TiF4 (Pnma): theory against experiment

### Cohesive energy
| source | value | notes |
|---|---|---|
| r2SCAN+rVV10 | 5.34 eV/atom | calculated |
| experiment | 5.06 eV per atom | heats of formation |

### Density
| source | value | notes |
|---|---|---|
| r2SCAN+rVV10 | 3.07 g/cm³ | calculated |
| experiment | 2.798 g/cm³ | 293.7 K |
| experiment | 2.8 g/cm³ | 298 K |

### Formation energy
| source | value | notes |
|---|---|---|
| r2SCAN+rVV10 | -3.647 eV/atom | calculated |
| experiment | -1649 kJ/mol, or -3.418 eV/atom | formation enthalpy, 298 K, fluorine bomb calorimetry |
| experiment | -1650.1 kJ/mol, or -3.4204 eV/atom | formation enthalpy, 298 K |
| experiment | -1649.3 kJ/mol, or -3.4188 eV/atom | formation enthalpy, 298.15 K |